DFT results

an O vacancy near the interface of amorphous HfO2 on monolayer MoS2, 3.1 Å into the amorphous HfO2 from interface 1, at a site bonded to 3 Hf by HISS (remark: one site in one model; one charge is only metastable; a lower structure may be missing; the same calculation in HSE06 missed its lab check) => (+2/+1) charge transition level above the VBM of monolayer MoS2 2.22 eV
an O dangling bond (backed by two Al) near the interface of amorphous Al2O3 on monolayer MoS2, 1.2 Å into the amorphous Al2O3 from interface 1 by HISS (remark: one site in one model; a metastable level in HSE06; the same calculation in HSE06 missed its lab check) => (0/-1) charge transition level above the VBM of monolayer MoS2 0.34 eV
interstitial H near the interface of h-BN on monolayer MoS2, 3.6 Å into the h-BN from interface 2, bonded to 1 N at charge +1, bonded to 2 B at charge -1 by r2SCAN+rVV10 (remark: one site in one model; a metastable level in HSE06; not converged with the cell's size; the same calculation in HSE06 missed its lab check) => (0/-1) charge transition level above the VBM of monolayer MoS2 1.56 eV
S vacancy with added 2 F near the interface of amorphous SiO2 on monolayer MoS2, 1.5 Å into the monolayer MoS2 from interface 1 by HISS (remark: one site in one model; one charge is only metastable; a nearby site is lower; a lower state of another sort isn't counted; the same calculation in HSE06 missed its lab check) => (+1/0) charge transition level above the VBM of monolayer MoS2 -0.08 eV